DFT results

α-AlF3, scandium substituting for aluminum (ScAl) | r²SCAN | net atomic charge of Sc from Bader analysis, defect charge state 0: 2.29 e | net atomic charge of Sc from Bader analysis, defect charge state -1: 1.72 e
Ga3AlP4 in P-43m, Sc on Al's site, an ordered alloy | r²SCAN | net atomic charge of Sc from Bader analysis, defect charge state 0: 1.72 e
alpha-Sb2Te3, scandium substituting for antimony (ScSb) | r2SCAN+rVV10 | net atomic charge of Sc from Bader analysis, defect charge state 0: 1.66 e